{"formula": "wurtzite GaN", "sg": "P6₃mc", "case": "Li interstitial complexed with an In-on-Ga substitution, charge +1, atom: In with 4 N at 2.10 to 2.12 Å, part of the defect", "xc": "r2SCAN ΔSCF", "remark": "such values missed their lab check, which had only other elements", "core-level In 3d binding-energy shift (relative to In on Ga's site at charge 0) [eV]": 0.41, "initial-state part of the In 3d shift (relative to In on Ga's site at charge 0) [eV]": 0.39, "final-state (screening) part of the In 3d shift (relative to In on Ga's site at charge 0) [eV]": 0.02}
{"formula": "all-amorphous HfO₂-on-In₂O₃ stack", "case": "In atom (bonded to 5 O at 2.07 to 2.18 Å; 2.6 Å from the defect's centre; 2.4 Å into the amorphous In2O3 from the interface) at an O vacancy (charge +2; at the interface) in a stack", "xc": "r2SCAN ΔSCF on HSE06 geometries", "remark": "atoms' shifts narrowly missed their lab check; one small model of the interface; includes a wider rearrangement of the stack", "core-level In 3d binding-energy shift (relative to the same atom without the defect) [eV]": 0.40}